{"formula": "As4 Ir4 Na3", "sg": "I-43m", "xc": "r2SCAN meta-GGA", "net magnetic moment [μB/atom]": 0.00}
{"formula": "Li7N2H", "sg": "P-6m2", "xc": "r2SCAN meta-GGA", "net magnetic moment [μB/atom]": 0.00}
{"formula": "Na1 P2 S6 Sb1", "sg": "P21", "xc": "r2SCAN meta-GGA", "net magnetic moment [μB/atom]": 0.00}
{"formula": "F3 Li7 Mn2 O6", "sg": "C2/m", "xc": "r2SCAN+U", "remark": "the magnetic order is undecided", "net magnetic moment [μB/atom]": 0.00}
{"formula": "ZrTi2O6", "sg": "P42/mnm", "xc": "r2SCAN meta-GGA", "net magnetic moment [μB/atom]": 0.00}
{"formula": "Cu2 La1 Na1 Sb2", "sg": "P-6m2", "xc": "r2SCAN meta-GGA", "net magnetic moment [μB/atom]": 0.00}
{"formula": "2H-CdI2", "sg": "P-3m1", "xc": "r2SCAN+D4", "net magnetic moment [μB/atom]": 0.00}
{"formula": "Al1 B4 Mn4", "sg": "Immm", "xc": "r2SCAN meta-GGA", "net magnetic moment [μB/atom]": 0.00}
{"formula": "PdGe2", "sg": "Cmce", "xc": "r2SCAN meta-GGA", "net magnetic moment [μB/atom]": 0.00}
{"formula": "Ca1 Cd1 S2", "sg": "R-3m", "xc": "HSE06 hybrid DFT", "net magnetic moment [μB/atom]": 0.00}
{"formula": "CsKHfO3", "sg": "Cc", "xc": "r2SCAN meta-GGA", "net magnetic moment [μB/atom]": 0.00}
{"formula": "H3 Na1 Rh1", "sg": "Pm-3m", "xc": "r2SCAN meta-GGA", "net magnetic moment [μB/atom]": 0.00}
{"formula": "antifluorite Be2Si", "xc": "r2SCAN meta-GGA", "net magnetic moment [μB/atom]": 0.00}
{"formula": "Cs2 H6 Ir1 Tl1", "sg": "Fm-3m", "xc": "HSE06 hybrid DFT", "net magnetic moment [μB/atom]": 0.00}
{"formula": "Cu3 Li1 Zn2", "sg": "P-3m1", "xc": "r2SCAN meta-GGA", "net magnetic moment [μB/atom]": 0.00}
{"formula": "F1 K2 O3 Rb1 Se1", "sg": "Cm", "xc": "r2SCAN meta-GGA", "net magnetic moment [μB/atom]": 0.00}